At the r²SCAN+rVV10 level, t-phase Hf0.5Zr0.5O2 (space group P42/nmc) with 3.12 cation% Ge and 3.12 cation% Ce (σ = 0, single SQS configuration, Hf15Zr15GeCeO64) shows an effective coordination number (ECN) of Ce of 7.7, a mean bond length at Ce sites of 2.297 Å, an effective coordination number (ECN) of O of 3.2 and a mean bond length at O sites of 2.127 Å.